Calculated properties

Task: estimate the r2SCAN+rVV10 result for Hf(OEt)4 adsorbed on β-Si3N4(0001) with 6.0 F and 6.0 NH per nm² (coverage 0.67 per nm², intact).
Answer: shortest bond length between an Hf atom of the adsorbate and an F atom of the surface 2.40 Å, minimum H-bond length, surface N-H···O (H···acceptor distance) 1.96 Å, largest Hf-O bond length change, adsorbed minus free molecule 0.055 Å and largest C-O bond length change, adsorbed minus free molecule 0.022 Å